* wurtzite AlN (P63mc), Hf on Al's site next to Si on Al's site, charge -1, spin 1/2, about Cs symmetry, nucleus: N with 1 Si at 1.85 Å, 3 Al at 1.86 to 1.93 Å and 1 Hf at 2.93 Å, 2.93 Å from the atom with the most spin: hybrid DFT (HSE06) isotropic ¹⁴N hyperfine coupling a 2.90 MHz, axial ¹⁴N hyperfine coupling b (A∥ = a + 2b) 1.33 MHz, quadrupole coupling eQVzz/h of ¹⁴N 0.74 MHz, field-gradient asymmetry η 0.11, net spin on the atom (in its Voronoi cell) 0.042 electrons, net s spin on the atom (in its PAW sphere) 0.001 electrons
* c-BN, complex formed by Mg replacing B and a N-site vacancy (MgB–VN), charge -1, spin 1/2, about Cs symmetry, nucleus: N with 4 B at 1.54 to 1.59 Å, 4.12 Å from the atom with the most spin, mean of 2 alike: PBEsol on HSE06 geometries isotropic ¹⁴N hyperfine coupling a 8.01 MHz, axial ¹⁴N hyperfine coupling b (A∥ = a + 2b) 1.06 MHz, quadrupole coupling eQVzz/h of ¹⁴N -0.20 MHz, net spin on the atom (in its Voronoi cell) 0.020 electrons
* sinoite (Si2N2O), complex formed by P replacing Si and P replacing Si (PSi–PSi), charge -1, spin 1/2, about C1 symmetry, nucleus: N with 2 Si at 1.71 to 1.74 Å and 1 P at 1.73 Å, 1.73 Å from the atom with the most spin: hybrid DFT (HSE06) (remark: this charge is never the stable one) isotropic ¹⁴N hyperfine coupling a 1.86 MHz, axial ¹⁴N hyperfine coupling b (A∥ = a + 2b) 3.17 MHz, quadrupole coupling eQVzz/h of ¹⁴N -2.58 MHz, field-gradient asymmetry η 0.51, net spin on the atom (in its Voronoi cell) 0.070 electrons, net s spin on the atom (in its PAW sphere) 0.001 electrons
* wurtzite GaN (P63mc), Mn on Ga's site next to S on N's site, charge +1, spin 2, about Cs symmetry, nucleus: N with 4 Ga at 1.96 to 1.98 Å, 2.75 Å from the atom with the most spin: DD-PBE0 on HSE06 geometries isotropic ¹⁴N hyperfine coupling a 3.36 MHz, axial ¹⁴N hyperfine coupling b (A∥ = a + 2b) 0.51 MHz, quadrupole coupling eQVzz/h of ¹⁴N 0.22 MHz, net spin on the atom (in its Voronoi cell) 0.025 electrons
* beta-Si3N4, Pd replacing Si (PdSi), charge -2, spin 1, about Cs symmetry, nucleus: N with 3 Si at 1.74 to 1.76 Å, 3.0 Å from the atom with the most spin: r2SCAN on HSE06 geometries (remark: in a test radical the isotropic part was over 25% off the all-electron value) isotropic ¹⁴N hyperfine coupling a 2.94 MHz, axial ¹⁴N hyperfine coupling b (A∥ = a + 2b) 0.94 MHz
* o-HfO2 (Pca21), complex formed by N replacing O and N replacing O (NO–NO), charge +3, spin 1/2, on the O site with 3 Hf at a mean 2.10 Å and the O site with 4 Hf at a mean 2.18 Å, about C1 symmetry, nucleus: N with 1 N at 1.17 Å and 2 Hf at 2.21 to 2.24 Å, part of the defect, 1.17 Å from the atom with the most spin: PBEsol on HSE06 geometries (remark: the electron may be partly the host's own) isotropic ¹⁴N hyperfine coupling a -1.61 MHz, axial ¹⁴N hyperfine coupling b (A∥ = a + 2b) 16.8 MHz, quadrupole coupling eQVzz/h of ¹⁴N 4.08 MHz, net spin on the atom (in its Voronoi cell) 0.301 electrons